Simulation summary

crystal & symmetry & system & theory & E_vac − E_CBM [eV] \\
\hline
(010) monoclinic K2PbSeTe surface & P21/m & 9.0 Å film & HSEsol & 1.79 \\
AcPtI & - & substitutional Br on the I site (Br(I)) in a sheet, 5.56% Br & DFT-HSE06 & 3.98 \\